{"compound": "Mg6TiSe8", "space_group": "Fm-3m", "method": "r2SCAN+rVV10", "modulus of elasticity in shear [GPa]": 39, "tensile modulus [GPa]": 96}
{"compound": "Rb2Pd2S3", "space_group": "Fmmm", "system": "substitutional phosphorus impurity at the sulfur site", "method": "the study of a defect (r2SCAN+rVV10, against HSE06's band edges)", "energy of formation of the defect with the Fermi energy at the gap centre, in the growth limit that favours it [eV]": 1.73}
{"compound": "Tb3BiO7", "space_group": "Cmcm", "method": "hybrid DFT (HSE06)", "remark": "4f levels left out", "computed bandgap energy [eV]": 2.95}
{"compound": "Sc2Rh3Al9", "space_group": "C2/c", "system": "(20-1) surface", "method": "DFT (r2SCAN)", "surface energy per unit area [J m⁻²]": 1.91}
{"compound": "Ir4Hg2Al3", "space_group": "I4/mmm", "method": "DFT (r2SCAN)", "average volume per atom [Å³ per atom]": 15.3}
{"compound": "NbPtAl", "space_group": "F-43m", "method": "DFT (r2SCAN)", "crystal density [g/cm^3]": 9.47, "formation energy ΔEcp relative to the most competing phases [meV atom⁻¹]": 20, "cohesion energy [eV per atom]": 6.03}
{"compound": "Bi2AsS2", "space_group": "C2/m", "method": "r2SCAN+rVV10", "crystal density [g/cm^3]": 7.19, "formation energy ΔEcp relative to the most competing phases [meV atom⁻¹]": 15, "cohesion energy [eV per atom]": 3.16}
{"compound": "cadmium tetrabromoaluminate (CdAl2Br8)", "space_group": "Pc", "method": "r2SCAN+rVV10", "modulus of elasticity in shear [GPa]": 8, "tensile modulus [GPa]": 19}
{"compound": "Al2TeO6", "space_group": "P-31m", "method": "DFT (r2SCAN)", "average volume per atom [Å³ per atom]": 9.3}
{"compound": "ZrCo2Si2", "space_group": "Pbcm", "method": "DFT (r2SCAN)", "current spin polarization (I_maj − I_min)/(I_maj + I_min) [%]": 57, "minimum directional plasma frequency [eV]": 2.33, "plasma frequency maximized over polarization directions [eV]": 3.20, "ρ × λ [10⁻¹⁶ Ω m²]": 20.0, "best-axis resistivity scaling figure of merit ρ0 × λ [10⁻¹⁶ Ω m²]": 14.3, "(ρλ)_max (worst axis) [10⁻¹⁶ Ω m²]": 28.1}
{"compound": "Ag2FeS3", "space_group": "Cc", "method": "DFT (r2SCAN)", "average volume per atom [Å³ per atom]": 21.4}
{"compound": "K2H6C3(HCO3)2", "space_group": "C2/c", "method": "r2SCAN+rVV10", "ΔHf [eV per atom]": -1.00}
{"compound": "RbAg2Se2", "space_group": "I4/mmm", "system": "slab: large", "method": "DFT (r2SCAN)", "r²SCAN adsorption energy of HCOO [eV]": -0.87}
{"compound": "MoIn16Al16Sb31", "space_group": "Cmm2", "method": "r2SCAN+rVV10", "maximum local magnetic moment [μB]": 1.98, "magnetisation μ0M [T]": 0.00, "energy advantage of parallel spin alignment over the best alternative arrangement [meV per magnetic atom]": -2}
{"compound": "CaCuGa", "space_group": "Pnma", "method": "DFT (r2SCAN)", "crystal density [g/cm^3]": 4.97, "formation energy ΔEcp relative to the most competing phases [meV atom⁻¹]": 0, "cohesion energy [eV per atom]": 3.32, "density of states at the Fermi energy [per eV per atom]": 0.41}
{"compound": "CaY3CuAu3Si4", "space_group": "P-6m2", "system": "(10-10) facet", "method": "DFT (r2SCAN)", "surface energy per unit area [J m⁻²]": 1.27}
{"compound": "MgPt3", "space_group": "R-3m", "system": "(01-12) facet", "method": "r2SCAN+rVV10", "remark": "perhaps lowered by a distortion", "surface energy per unit area [J m⁻²]": 1.47}
{"compound": "Ac4Co3GaO12", "space_group": "P-1", "method": "r2SCAN+U", "average volume per atom [Å³ per atom]": 12.3}
{"compound": "MnSiTe3", "space_group": "C2/m", "method": "DFT (r2SCAN)", "ΔHf [eV per atom]": -0.30}
{"compound": "Al2Hf2O7", "space_group": "Fd-3m", "method": "DFT (PBEsol)", "average volume per atom [Å³ per atom]": 9.9}
{"compound": "ZnBeS2", "space_group": "I-42d", "system": "(102) surface", "method": "r2SCAN+rVV10", "surface energy per unit area [J m⁻²]": 0.76}
{"compound": "SrCu2Al2", "space_group": "I4/mmm", "method": "DFT (r2SCAN)", "average volume per atom [Å³ per atom]": 19.1}
{"compound": "La15TcO15Se4S8F", "space_group": "Pm", "method": "hybrid DFT (HSE06)", "computed bandgap energy [eV]": 2.05}
{"compound": "La2IrI2", "space_group": "P-3m1", "system": "(0001) facet, slab: large", "method": "RPBE", "DFT (RPBE) adsorption energy for H* [eV]": -0.19, "CO adsorption energy (RPBE) [eV]": -0.01, "H adsorption energy minus CO adsorption energy (RPBE) [eV]": -0.18}